DFT results

PET-OMat-S (machine-learned potential) predicts that Ni₂RhNb (P4/mmm) has an isotropic shear modulus μ (Hill approximation) of 94.15 GPa, an isotropic Young's modulus in the Voigt–Reuss–Hill (VRH) scheme of 247.1 GPa, a single-crystal elastic constant C11 of 324.7 GPa, a single-crystal elastic constant C12 of 182.0 GPa, a single-crystal elastic constant C13 of 168.7 GPa and a single-crystal elastic constant C33 of 288.5 GPa.

PET-OMat-S (machine-learned potential) gives SnSi7C2 (Imm2) an isotropic shear modulus μ (Hill approximation) of 49.79 GPa, an isotropic Young's modulus in the Voigt–Reuss–Hill (VRH) scheme of 127.3 GPa, a Poisson's ratio from the Hill-averaged bulk and shear moduli of 0.278, a vL (polycrystal) of 6.752 km/s, an aggregate shear-wave velocity VS of 3.743 km/s and a θD from the mean sound velocity of 494.1 K.

DFT (PBEsol) predicts that Rb2GeBr4 (I4/mmm) (on the lattice of Cs2GeBr4) has an isotropic shear modulus μ (Hill approximation) of 7.26 GPa, an isotropic Young's modulus in the Voigt–Reuss–Hill (VRH) scheme of 18.20 GPa, a single-crystal elastic constant C11 of 38.13 GPa, a single-crystal elastic constant C12 of 3.25 GPa and a single-crystal elastic constant C13 of 4.32 GPa.

PET-OMat-S (machine-learned potential) gives WTi₃HfC₅ (R3m) an isotropic shear modulus μ (Hill approximation) of 179.3 GPa, an isotropic Young's modulus in the Voigt–Reuss–Hill (VRH) scheme of 438.7 GPa, a single-crystal elastic constant C11 of 501.1 GPa, a single-crystal elastic constant C12 of 143.9 GPa, a single-crystal elastic constant C13 of 153.5 GPa and a single-crystal elastic constant C33 of 471.5 GPa.

SevenNet-l3i5 (machine-learned potential) predicts that Co₂C (Pbcn) (in the Co₂N lattice) has an isotropic shear modulus μ (Hill approximation) of 44.94 GPa, an isotropic Young's modulus in the Voigt–Reuss–Hill (VRH) scheme of 127.5 GPa, a Poisson's ratio from the Hill-averaged bulk and shear moduli of 0.418, a vL (polycrystal) of 6.396 km/s, an aggregate shear-wave velocity VS of 2.395 km/s and a θD from the mean sound velocity of 386.5 K.

DFT (PBEsol) predicts that BaRbP (F4̄3m) has an isotropic shear modulus μ (Hill approximation) of 10.02 GPa, an isotropic Young's modulus in the Voigt–Reuss–Hill (VRH) scheme of 26.45 GPa, a single-crystal elastic constant C11 of 46.44 GPa, a single-crystal elastic constant C12 of 13.57 GPa and a single-crystal elastic constant C44 of 7.11 GPa.

PET-OMAD-S (machine-learned potential) gives ZrScP₂ (P4/mmm) an isotropic shear modulus μ (Hill approximation) of 67.45 GPa, an isotropic Young's modulus in the Voigt–Reuss–Hill (VRH) scheme of 170.7 GPa, a single-crystal elastic constant C11 of 203.2 GPa, a single-crystal elastic constant C12 of 127.1 GPa, a single-crystal elastic constant C13 of 31.39 GPa and a single-crystal elastic constant C33 of 307.2 GPa.

SevenNet-0 (machine-learned potential) predicts that NiCo₄Rh₃ (Pmm2) has an isotropic shear modulus μ (Hill approximation) of 59.45 GPa, an isotropic Young's modulus in the Voigt–Reuss–Hill (VRH) scheme of 162.4 GPa, a Poisson's ratio from the Hill-averaged bulk and shear moduli of 0.366, a vL (polycrystal) of 5.245 km/s, an aggregate shear-wave velocity VS of 2.410 km/s and a θD from the mean sound velocity of 350.9 K.

PET-OMat-S (machine-learned potential) gives PdMn₃Nb₂ (P6₃/mmc) an isotropic shear modulus μ (Hill approximation) of 67.45 GPa, an isotropic Young's modulus in the Voigt–Reuss–Hill (VRH) scheme of 180.5 GPa, a single-crystal elastic constant C11 of 269.5 GPa, a single-crystal elastic constant C12 of 127.6 GPa, a single-crystal elastic constant C13 of 148.4 GPa and a single-crystal elastic constant C33 of 287.6 GPa.

DFT (r2SCAN) predicts that Mn₄MgS₃Se₂ (R3m) (in the MgCd₄S₃Se₂ lattice) has an isotropic shear modulus μ (Hill approximation) of 19.11 GPa, an isotropic Young's modulus in the Voigt–Reuss–Hill (VRH) scheme of 49.35 GPa, a single-crystal elastic constant C11 of 69.00 GPa, a single-crystal elastic constant C12 of 26.43 GPa, a single-crystal elastic constant C13 of 22.13 GPa and a single-crystal elastic constant C33 of 75.16 GPa.

DFT (r2SCAN) gives Ga₄SiC₄ (P6₃mc) (in the Al₄SiC₄ lattice) an isotropic shear modulus μ (Hill approximation) of 136.1 GPa, an isotropic Young's modulus in the Voigt–Reuss–Hill (VRH) scheme of 337.5 GPa, a single-crystal elastic constant C11 of 416.5 GPa, a single-crystal elastic constant C12 of 147.1 GPa and a single-crystal elastic constant C13 of 92.29 GPa.

MACE-MPA-0 (machine-learned potential) predicts that Nb₃ScC₂P₂ (P3m1) has an isotropic shear modulus μ (Hill approximation) of 110.8 GPa, an isotropic Young's modulus in the Voigt–Reuss–Hill (VRH) scheme of 280.5 GPa, a single-crystal elastic constant C11 of 318.8 GPa, a single-crystal elastic constant C12 of 107.4 GPa, a single-crystal elastic constant C13 of 152.7 GPa and a single-crystal elastic constant C33 of 345.4 GPa.